Calculations on PdNi3Si4 [Pm] with PBEsol yield a density of states N(E) averaged over approximately EF ± 0.2 eV of 0.260 states/eV per atom, a shear modulus (VRH average) of 82.76 GPa and a Hill Young's modulus EH of 215.5 GPa. Calculations on CaTi2Sn2 [P4/nmm] with SCAN (remark: doubtful) yield a density of states N(E) averaged over approximately EF ± 0.2 eV of 0.956 states/eV per atom and a spin polarisation in the vicinity of the Fermi level of 74.54 %. With PBE, we obtain for rock salt HgS [Fm-3m] a density of states N(E) averaged over approximately EF ± 0.2 eV of 0.443 states/eV per atom and a ⟨vF⟩ of 5.085 10⁵ m/s. With SCAN, we obtain for fcc Pt a density of states N(E) averaged over approximately EF ± 0.2 eV of 1.640 states/eV per atom, a ⟨vF⟩ of 4.693 10⁵ m/s, an isotropically averaged Drude plasma energy of 9.290 eV and a direction-averaged ρλ of 3.454 10⁻¹⁶ Ω m². In the lab, it shows a plasma energy of 5.1 eV. With LDA, we obtain for CaAgGaSb2 [P3m1] (-1% biaxial strain in the (0001) plane) a density of states N(E) averaged over approximately EF ± 0.2 eV of 0.292 states/eV per atom. With PBE+D3(BJ), we obtain for NbWS2Se2 [P3m1] (+3% biaxial (0001) strain at constant perpendicular cell length) a density of states N(E) averaged over approximately EF ± 0.2 eV of 0.496 states/eV per atom, an energy relative to the unstrained structure of 24.14 meV per atom and a half-trace of the in-plane stress tensor (compression negative) of 6.480 GPa. Calculations on rhombohedral Sb (+6.75% [0001]/[1-100] shear strain) with PBEsol (remark: doubtful: the k-mesh, or the interpolation on it, may be too coarse) yield a density of states N(E) averaged over approximately EF ± 0.2 eV of 0.141 states/eV per atom. Calculations on HfTiSi2 [Pmmm] with PBEsol yield a density of states N(E) averaged over approximately EF ± 0.2 eV of 0.518 states/eV per atom and a ⟨vF⟩ of 4.335 10⁵ m/s.